[transition-state theory on optB88-vdW//r2SCAN+rVV10] clean W(110), reaction [C4H10N]* + HfCp(NMe2)3 → NMe2* + [C4H10N]Hf(C5H5)(NMe2)2 (HfCp(NMe2)3 = (cyclopentadienyl)tris(dimethylamido)hafnium) at a full inhibitor layer of butylamine (bound by BuNH2 → C4H10N* + ½ H2; 6.1 per nm²), less one molecule per cell,, 1.48 nm² cell, gas at 10 Pa (remark: not checked against measurements; from a constrained structure, not a true saddle; the final products' energy is unknown; with estimated vibrations): log10 of net reaction events per site per second at 150 °C, disregarding competing reactions = -94.6, log10 of net reaction events per site per second at 250 °C, disregarding competing reactions = -77.9, log10 of net reaction events per site per second at 350 °C, disregarding competing reactions = -66.5